| Compound | Case | Theory | Remark | Result |
|---|---|---|---|---|
| c-boron nitride | substitutional Cu on the B site, spin magnetic moments of 3 and 2 μB in charge states +1 and 0, respectively | HSE06 + one-dimensional multiphonon theory | such values missed their lab check badly, and real capture can be far faster | direct multiphonon hole capture cross-section at 300 K, charge state 0 1.3e-15 cm²; direct multiphonon hole capture cross-section at 150 K, charge state 0 1.7e-15 cm²; direct multiphonon hole capture cross-section at 450 K, charge state 0 1.2e-15 cm²; hole capture coefficient C_p at 300 K by direct multiphonon capture, initial charge state 0 1.6e-08 cm³/s; E_a of the hole-capture cross-section σ_p(T) around 300 K (initial charge state q = 0) -0.01 eV |
| isolated Sb adatom at the B-type step (triangular microfacet) on Pd(111) | - | transition-state theory on RPBE with PBEsol's prefactor | the same calculation in r2SCAN+rVV10 missed its lab check on barriers; the slab's magnetism may be an artefact; only a scale, as the barrier is under 3 kT | per-path rate constant for adatom hopping on the terrace at 250 °C 1.8e+11 s⁻¹; per-path rate constant for adatom hopping on the terrace at 400 °C 3.1e+11 s⁻¹ |
| Ta(110) (clean surface) | C atom (in C8H13Pt; bonded to 3 C) of reacted Pt(MeCp)Me3 (split into C8H13Pt (on Ta) and CH3 (on Ta)), surface coverage 0.81 nm⁻² | RPBE ΔSCF on r²SCAN+rVV10 geometries | its lab check passed, but had no case like this; other products may be lower | BE(C 1s) relative to the Fermi edge with single-line experimental calibration 284.11 eV |
| zincite (zinc oxide) | substitutional Ag on the Zn site complexed with substitutional Si on the Zn site, charge +2, spin 1/2, about C1 symmetry, nucleus: O with 3 Zn at 1.93 to 2.02 Å and 1 Ag at 2.09 Å, 2.09 Å from the atom with the most spin | HSE06 hybrid DFT | - | ¹⁷O Fermi contact term -16.5 MHz; A_dip(¹⁷O) (A∥ = A_iso + 2A_dip) -20.2 MHz; C_Q(¹⁷O) -1.47 MHz; η 0.27; atomic spin population (Voronoi partitioning) 0.117 electrons; atomic s spin population ρ_s (PAW sphere) 0.003 electrons |